- cleavage of fluorine from surface-bound SiF2, with SiF and F both staying adsorbed, on CoSi2(111) terminated by silicon: harmonic transition-state theory on optB88-vdW//rev-vdW-DF2 (remark: the same calculation in rev-vdW-DF2 missed its lab check on barriers) log10 of the rate constant of the forward reaction in s⁻¹ at 200 °C 1.8, log10 of the rate constant of the forward reaction in s⁻¹ at 300 °C 3.7, log10 of the rate constant of the forward reaction in s⁻¹ at 400 °C 5.0, log10 of the site-normalized backward rate constant in s⁻¹ at unit coverages, 300 °C 7.4, log10 of the fraction of gas-phase collisions with the surface that lead to reaction at 300 °C 0.0
- bare α-Al2O3(0001), ordered monolayer of the carboxylic acid C9H18O2 (R-COOH → RCOO* + H*, R = octyl, H* on a surface anion), 3.41 molecules per nm², 2 per cell: rev-vdW-DF2 (remark: this kind of calculation missed its lab check) z_max(molecules) − z_max(uncoated surface), excluding H atoms 9.0 Å